Calculated properties

According to r2SCAN+rVV10, BiSbS3 (Pnma, #62) has an electrons per atom (filled shells, S 3p) of 4.6 and a band centre from the valence band top (filled shells, S 3p) of -2.43 eV.
At the DFT-r2SCAN level, TiHfCuS4 (Imma, #74) shows a sizes of spin moments (with spin-orbit coupling, Ti) of 0.56 μB and a net spin moment (with spin-orbit coupling) of 0.06 μB per formula unit.